Calculated properties

formula; space group; case; method; remark; γ_surf [J/m^2]
YAu2; I4/mmm; (001) surface, 17.9 Å film; LDA; doubtful: it includes the strain energy of another functional's geometry; 1.6